r2SCAN molecular dynamics predicts that the recoil ejection of H from the surface of H-modified Cu(111) (9.1 H nm⁻² added to the bare surface) (single trajectory, topmost H bonded to 3 Cu atoms of the slab and given 2.72 eV of kinetic energy along the outward normal, 0.66 nm² supercell, T = 0 K) has a restoring force on H at 2.44 fs of 1.74 eV/Å, a restoring force on H at 5.41 fs of 1.93 eV/Å, a restoring force on H at 9.9 fs of 0.77 eV/Å and a restoring force on H at 15.67 fs of 0.32 eV/Å. r2SCAN molecular dynamics gives the recoil ejection of H from the surface of H-modified W(110) (7.1 H nm⁻² added to the bare surface) (single trajectory, topmost H bonded to 3 W atoms of the slab and given 3.254 eV of kinetic energy along the outward normal, 0.85 nm² supercell, T = 0 K) a restoring force on H at 2.22 fs of 1.80 eV/Å, a restoring force on H at 4.83 fs of 2.05 eV/Å, a restoring force on H at 8.44 fs of 1.24 eV/Å, a restoring force on H at 12.9 fs of 0.52 eV/Å and a restoring force on H at 20.33 fs of 0.20 eV/Å.